{"compound": "Cu2CdTe3O8Cl2", "space_group": "P2/c", "method": "r²SCAN+U+rVV10", "largest spin moment within a sphere [μB]": 0.70, "best other order less best altermagnet [meV per magnetic atom]": -6.6}
{"compound": "K2BiNpS4", "space_group": "P2/m", "method": "r²SCAN+rVV10", "largest spin moment within a sphere [μB]": 3.67}
{"compound": "Hg1201", "space_group": "P4/mmm", "method": "r²SCAN+U", "largest spin moment within a sphere [μB]": 0.56}
{"compound": "RbCr5S8", "space_group": "C2/m", "method": "r2SCAN meta-GGA", "largest spin moment within a sphere [μB]": 2.73}